Computed values

[r2SCAN] amorphous InGaZnO4 (cooled at 270 K/ps), Zn atom (bonded to 4 O; 3.67 Å from the defect) at an O vacancy holding one H (charge +1; as H on metal; the missing O was bonded to 2 In, 1 Ga and 1 Zn; nearest metals In at 2.0 Å, Zn at 2.2 Å, In at 2.8 Å, Ga at 3.3 Å and Ga at 3.5 Å) (remark: not checked against measurements; a learned potential made the glass; includes a lasting rearrangement of the glass; without the cell's charged background, about 0.2 eV higher per unit of positive charge; with the core hole its sign may differ): initial-state Zn 1s binding-energy shift (relative to its element's mean in the defect-free film) = -0.04 eV, initial-state Zn 1s binding-energy shift (relative to the same atom without the defect) = 0.03 eV